First-principles data

According to DD-RSH-CAM, a Zn atom occupying a Mo lattice site (Zn$_{\mathrm{Mo}}$) in zirconium molybdate in P$\bar{3}$m1 (dopant: Zn, 16.7%) has a calculated HOMO-LUMO gap of 0.000 eV, a cell spin magnetic moment of 4 μB and a maximum local spin moment of 1.912 μB.
At the mBJ level, an Ir atom occupying a W lattice site (Ir$_{\mathrm{W}}$) in Ba$_3$O$_9$W$_2$ in R$\bar{3}$c (on 1 of 4 sublattice sites) shows a calculated HOMO-LUMO gap of 1.899 eV.
At the HSE06 level, a Cl atom occupying an I lattice site (Cl$_{\mathrm{I}}$) (site 1 of 4) in FeI$_4$Rb$_2$ in P2$_1$ (on 1 of 16 sublattice sites) shows a calculated HOMO-LUMO gap of 3.336 eV, a cell spin magnetic moment of 16 μB and a maximum local spin moment of 3.647 μB.
At the r2SCAN level, a neutral P-on-In antisite (P$_{\mathrm{In}}$) (site 4 of 4) in Al$_3$As$_3$In$_4$P$_4$ in P1 (28-atom supercell) shows a calculated HOMO-LUMO gap of 0.349 eV.